First-principles data

When a 3-atom Ni cluster on α-cristobalite SiO2(101) with 2.4 OSiMe3 and 2.4 OH per nm² (lowest form found, unreacted with the surface) is calculated with rev-vdW-DF2 (remark: the same calculation in r2SCAN+rVV10 missed its lab check; an atom lies within the surface; rests on an intact structure that is metastable against reacting with the surface), the energy per atom relative to the bulk metal is 2.42 eV.

When Co_3/C54-TiSi<sub>2</sub>(001) (bare) (lowest-energy configuration found, surface reaction allowed) is calculated with r2SCAN+rVV10 (remark: this method missed its lab check; may include a change of the surface itself; it reacts with the surface, and a lower structure may well be missing; the thin slab distorts; the surface is metastable, as it has a lower form; the reference is hcp Co, though this method puts fcc lower), the energy per atom relative to the bulk metal is -0.61 eV.

We ran r2SCAN+rVV10 on a 2-atom Ru cluster on Si(111), with one CH3 on each top Si atom (lowest form found, unreacted with the surface) (remark: this method missed its lab check; an atom lies within the surface; the lowest form lies wholly beneath the top layer; the flat form isn't level) and found that its energy per atom relative to the bulk metal is 1.46 eV and its binding energy per atom against free atoms (positive if bound) is 5.21 eV.

We ran RPBE on the RuO<sub>2</sub>(110)-supported Pd_4 cluster (bare support) (best structure from the search, no reaction with the substrate) (remark: the same calculation in r2SCAN+rVV10 missed its lab check; the slab's magnetism may be an artefact; this method wrongly makes the bulk metal magnetic) and found that its energy per atom relative to the bulk metal is 0.96 eV.